PBEsol run on α-cristobalite SiO2(101) surface with 4.9 single silanol groups per nm², band of the O-H stretch of OH bonded to Al and Hf (one mode per cell) at the reacting site after the step Hf-O-H* + AlMe3 → Hf-O-AlMe2* + CH4 (earlier: HfCl4 binds at O-H and loses Cl as HCl, then H2O replaces the grafted group's Cl with OH, releasing HCl (three times)), 1.6 nm² cell (remark: such values missed their lab check in r2SCAN+rVV10; the product may have lower forms) finished: harmonic wavenumber = 3758 cm-1